DFT results

| crystal | system | functional | remark | shortest In-O bond distance [Å] | largest bond length d(In–O) [Å] | In(surface)-N(adsorbate) bond distance [Å] |
|---|---|---|---|---|---|---|
| OH-terminated bixbyite In<sub>2</sub>O<sub>3</sub>(111) with a bridging OH density of 3.4 nm⁻² | surface In atom (bonded to 5 O, and to N of the adsorbate; 1.6 Å below the adsorbate-free surface's top heavy atom) beside the adsorbed product of the step O-H* + ZrCp(NMe2)3 → O-Zr(C5H5)(NMe2)2* + HNMe2, surface coverage 0.56 nm⁻² | r2SCAN+rVV10 | the product may have lower forms | 2.12 | 2.28 | 2.44 |